Calculated properties

1. hafnon (hafnium orthosilicate), vacancy-B pair (Va$_{O}$–B$_{Si}$), charge 0, spin 1/2, about Cs symmetry, nucleus: Si with 4 O at 1.62 to 1.64 Å, 2.95 Å from the atom with the most spin: r2SCAN on HSE06 geometries (remark: the isotropic part lacks core polarization) isotropic ²⁹Si hyperfine coupling a -34.8 MHz, axial ²⁹Si hyperfine coupling b (A∥ = a + 2b) -0.89 MHz
2. threefold-coordinated Si atom with one dangling bond and three O neighbours, near the interface between SiO$_{2}$ and Si$_{0.5}$Ge$_{0.5}$(001) strained to the Si lattice, 3.6 Å into the amorphous SiO2 from interface 2, total charge 0, reaction: Si-H + NH3 → Si-NH2 + H2: RPBE (remark: one path at one site in one model; the products have a lower arrangement; not checked against measurements) energy of the final state relative to the neutral passivated site alone and NH3 in the gas 0.35 eV
3. the gas-phase oxidative addition NbHCp2 + SiH2Cl2 → NbH(SiH2Cl)Cp2Cl: collision-limit rate theory on PBE0-D3(BJ)//ωB97X-D3(BJ) (remark: the same calculation in ωB97M-V missed its lab check on rates; no saddle was found, and the real rate may be far lower; needs a change of spin, so may be far slower; may be far slower at low pressure; an atom bridges the metal and another atom in the product) log10 of an upper bound on the rate constant in cm³ molecule⁻¹ s⁻¹ (100 °C, singlet path, high-pressure limit) -9.6, log10 of an upper bound on the rate constant in cm³ molecule⁻¹ s⁻¹ (200 °C, singlet path, high-pressure limit) -9.5, log10 of an upper bound on the rate constant in cm³ molecule⁻¹ s⁻¹ (300 °C, singlet path, high-pressure limit) -9.5, log10 of an upper bound on the rate constant in cm³ molecule⁻¹ s⁻¹ (400 °C, singlet path, high-pressure limit) -9.4
4. alpha-aluminium oxide [R-3c], Al-site Ta, net spin 0 μB at charge +2 and 1 μB at charge +1: r2SCAN (remark: from an extrapolated curve; such barriers missed their lab check, and real ones can be far lower) classical capture barrier from the configuration-coordinate curves (electron capture at charge +2) 1.17 eV
5. RuCl4 + HCOOH → Ru(HCOO)Cl3 + HCl (gas-phase protonolysis): ωB97X-D3(BJ) (remark: a ground state's spin is unsure) activation entropy at 298 K and 1 bar (from separated reactants, triplet path) -159.3 J/(mol K), zero-point contribution to the activation enthalpy (from separated reactants, triplet path) -6.1 kJ/mol
6. gaseous Sc(OAc)3, name: tris(acetato)scandium: ωB97M-V without VV10//ωB97X-D3(BJ) dipole moment 0.16 D
7. amorphous Ta3N5, one triplet O2 molecule, at one cell's lowest site, centred 2.32 Å from the nearest atom of the undisturbed glass, closest contact O to Ta 2.23 Å: PBE0-D3(BJ) on r2SCAN+rVV10 geometries (remark: not checked against measurements; a learned potential made the glass; bonds of the glass change; the search can miss sites where the gas takes an electron or reacts; for the intact gas, which may also react with the glass; the gas is partly an ion, which semilocal DFT favours; some of the gas's spin passes to the glass) solution energy (from the free gas, negative if bound) 0.51 eV
8. HF$_{2}$⁻-induced splitting of the Si–N bond of the water-solvated silicon nitride cluster Si(NH$_{2}$)$_{2}$(OH)-NHSiH$_{3}$, 4 further explicit waters, etchant at 1 mol/L, associative path: ωB97M-V/SMD//B3LYP-D4 (remark: this method missed its lab check) electronic energy of the reactant complex relative to the separated reactants -57.4 kJ/mol, electronic energy of the first transition state relative to the separated reactants (Si-F forms) -39.4 kJ/mol, electronic energy of the first intermediate relative to the separated reactants (adduct) -112.8 kJ/mol, electronic energy of the second transition state relative to the separated reactants (H transfer) -40.2 kJ/mol, electronic energy of the second intermediate relative to the separated reactants (adduct) -42.4 kJ/mol, electronic energy of the third transition state relative to the separated reactants (H transfer) -41.8 kJ/mol